{"formula": "dicobalt silicide (Co₂Si)", "sg": "Pnma, no. 62", "case": "randomly distributed Si vacancies, defect concentration 9% on the Si sublattice, 3.1 per 100 sites overall, FM starting configuration, frozen lattice, orientationally averaged", "xc": "PBEsol + Kubo-Greenwood", "remark": "may be somewhat high, as the method gives the perfect crystal a resistivity too; unreliable and perhaps mostly an artifact, as the method gives even the perfect crystal a sizable resistivity; the host has few or slow carriers, so it may be off severalfold; any ferromagnetism of this host is weak, and may not be real", "residual resistivity ρ_↑ of the spin channel parallel to the initial magnetic moments [micro-ohm cm]": 130, "spin-down residual resistivity (spin antiparallel to the initial moments) [micro-ohm cm]": 280}
{"formula": "amorphous phase of Ni₇₂Al₁₈N₁₀", "case": "rapidly quenched liquid, ferromagnetic starting configuration, no atomic motion", "xc": "r2SCAN + Kubo-Greenwood on PBEsol geometries", "remark": "the same calculation in PBEsol missed its lab check on glasses; this functional tends to overestimate metals' moments; a learned potential made the glass", "ρ_0 of the parallel-spin channel alone, relative to the starting moments [micro-ohm cm]": 260, "spin-resolved residual resistivity, spin antiparallel to the initial moments [micro-ohm cm]": 260}